{"compound": "ordered CdTe0.75S0.25", "space_group": "Pmm2", "method": "r2SCAN+rVV10", "vibrational free energy (50 K) [meV/atom]": 20, "vibrational free energy (100 K) [meV/atom]": 12, "vibrational free energy (200 K) [meV/atom]": -18, "vibrational free energy (298 K) [meV/atom]": -60, "vibrational free energy (600 K) [meV/atom]": -231, "vibrational free energy (1000 K) [meV/atom]": -518}
{"compound": "Ruddlesden–Popper TiLaKO4", "method": "DFT (r2SCAN)", "vibrational free energy (50 K) [meV/atom]": 57, "vibrational free energy (100 K) [meV/atom]": 55, "vibrational free energy (200 K) [meV/atom]": 44, "vibrational free energy (298 K) [meV/atom]": 24, "vibrational free energy (600 K) [meV/atom]": -74, "vibrational free energy (1000 K) [meV/atom]": -261}
{"compound": "MgBaSi", "space_group": "Pnma", "method": "DFT (r2SCAN)", "vibrational free energy (50 K) [meV/atom]": 29, "vibrational free energy (100 K) [meV/atom]": 24, "vibrational free energy (200 K) [meV/atom]": 4, "vibrational free energy (298 K) [meV/atom]": -28, "vibrational free energy (600 K) [meV/atom]": -168, "vibrational free energy (1000 K) [meV/atom]": -414}
{"compound": "Al2GeBr8", "space_group": "C2/m", "method": "r2SCAN+rVV10", "vibrational free energy (50 K) [meV/atom]": 25, "vibrational free energy (100 K) [meV/atom]": 16, "vibrational free energy (200 K) [meV/atom]": -13, "vibrational free energy (298 K) [meV/atom]": -53, "vibrational free energy (600 K) [meV/atom]": -219, "vibrational free energy (1000 K) [meV/atom]": -499}
{"compound": "Sr7ZrB6O18", "space_group": "R-3", "method": "DFT (r2SCAN)", "vibrational free energy (50 K) [meV/atom]": 85, "vibrational free energy (100 K) [meV/atom]": 83, "vibrational free energy (200 K) [meV/atom]": 73, "vibrational free energy (298 K) [meV/atom]": 55, "vibrational free energy (600 K) [meV/atom]": -31, "vibrational free energy (1000 K) [meV/atom]": -198}
{"compound": "Ga2Se3O9", "space_group": "P6_3/m", "method": "DFT (r2SCAN)", "vibrational free energy (50 K) [meV/atom]": 71, "vibrational free energy (100 K) [meV/atom]": 69, "vibrational free energy (200 K) [meV/atom]": 60, "vibrational free energy (298 K) [meV/atom]": 44, "vibrational free energy (600 K) [meV/atom]": -41, "vibrational free energy (1000 K) [meV/atom]": -208}
{"compound": "ordered Hg0.5Cd0.5Te", "space_group": "R3m", "method": "r2SCAN+rVV10", "vibrational free energy (50 K) [meV/atom]": 14, "vibrational free energy (100 K) [meV/atom]": 4, "vibrational free energy (200 K) [meV/atom]": -32, "vibrational free energy (298 K) [meV/atom]": -79, "vibrational free energy (600 K) [meV/atom]": -270, "vibrational free energy (1000 K) [meV/atom]": -582}
{"compound": "Li2(OH)I", "space_group": "Pnma", "method": "DFT (r2SCAN)", "vibrational free energy (50 K) [meV/atom]": 103, "vibrational free energy (100 K) [meV/atom]": 99, "vibrational free energy (200 K) [meV/atom]": 85, "vibrational free energy (298 K) [meV/atom]": 64, "vibrational free energy (600 K) [meV/atom]": -34, "vibrational free energy (1000 K) [meV/atom]": -217}